Computed values

Task: estimate the RPBE//rev-vdW-DF2 result for the surface reaction CH₃C(C)CHC(CH₂)CH₃(ads) + O(ads) → CH₃C(C)CHC(CH)CH₃(ads) + OH(ads) on Ru(0001).
Answer: activation barrier from reactants adsorbed at infinite separation 1.53 eV

Q: What does RPBE//rev-vdW-DF2 give for the reaction Rh(EtCp)(chd)* + O* → Rh(cyclo[CH2CHCHCHCHCH])(EtCp)* + OH* on Rh(211) (chd: 1,3-cyclohexadiene) (remark: the barrier may be too low, as DFT didn't follow the whole path; a much lower path may exist)?
A: The activation barrier from reactants adsorbed at infinite separation is 1.43 eV.

Task: estimate the rev-vdW-DF2 result for the reaction CH3C(O)NCH2* + O* → CH3C(O)NCH* + OH* on Ir(111) (remark: this method missed its lab check).
Answer: activation barrier from reactants adsorbed at infinite separation 1.41 eV

Q: What does RPBE//rev-vdW-DF2 give for Al(CH₃)₃F* + RhF₅* -> Al(CH₃)₂F* + Rh(CH₃)F₅* on Al/Rh-terminated RhAl (110) (remark: only an estimate, as no saddle converged; further bonds break past the saddle)?
A: The activation barrier from reactants adsorbed at infinite separation is 1.72 eV.

Q: What does optB88-vdW//rev-vdW-DF2 give for Al(CH₃)₂BrCl* + ScBr₂* -> Al(CH₃)BrCl* + Sc(CH₃)Br₂* on Al/Sc-terminated Al₃Sc (111) (remark: the same calculation in rev-vdW-DF2 missed its lab check; the saddle is only one stage's, and another may be higher; DFT didn't follow the whole path)?
A: The activation barrier from reactants adsorbed at infinite separation is 0.96 eV.

Q: What does rev-vdW-DF2 give for W(CH₃)(ad) + H(ad) → W(ad) + CH₄(ad) on W(110) (remark: this method missed its lab check; only an estimate, as no saddle converged)?
A: The activation barrier from reactants adsorbed at infinite separation is 0.82 eV.

Task: estimate the optB88-vdW//rev-vdW-DF2 result for the elementary step Mo(acac)2* + H* → Mo(acac)* + acacH* over Mo(110) (Hacac: acetylacetone (enol), acac: acetylacetonate) (remark: the same calculation in rev-vdW-DF2 missed its lab check; a lower path, on which other bonds change too, may exist; only an estimate, as no saddle converged).
Answer: activation barrier from reactants adsorbed at infinite separation 2.96 eV

Q: What does r2SCAN+rVV10//rev-vdW-DF2 give for the surface reaction CH₃CH₂CO(ads) + O(ads) → CH₃CHCO(ads) + OH(ads) on Co(0001) (remark: the same calculation in rev-vdW-DF2 missed its lab check)?
A: The activation barrier from reactants adsorbed at infinite separation is 0.99 eV.

Q: What does RPBE//rev-vdW-DF2 give for the reaction Ti(CH3CH(CH3)O)3(NH2)* + H* → Ti(CH3CH(CH3)O)2(NH2)* + CH3CH(CH3)OH* on N/Ti-terminated TiN(100) (remark: the saddle is only one stage's, and another may be higher; DFT didn't follow the whole path)?
A: The activation barrier from reactants adsorbed at infinite separation is 1.49 eV.

Q: What does RPBE//rev-vdW-DF2 give for the reaction H2* + Cl* → HCl* + H* on Mo/N-terminated β-Mo2N(001)?
A: The activation barrier from reactants adsorbed at infinite separation is 1.57 eV.

Task: estimate the rev-vdW-DF2 result for the reaction AlH3F* + TiF3* → TiHF3* + AlH2F* on Al-terminated Al3Ti(110) (remark: this method missed its lab check).
Answer: activation barrier from reactants adsorbed at infinite separation 0.29 eV

Q: What does r2SCAN+rVV10//rev-vdW-DF2 give for the reaction Ti(CH3CH(CH3)O)2* + H* → Ti(CH3CH(CH3)O)* + CH3CH(CH3)OH* on Si-terminated C49-TiSi2(021) (axes a < c < b) (remark: the same calculation in rev-vdW-DF2 missed its lab check; the surface itself rearranges; only an estimate, as no saddle converged)?
A: The activation barrier from reactants adsorbed at infinite separation is 1.73 eV.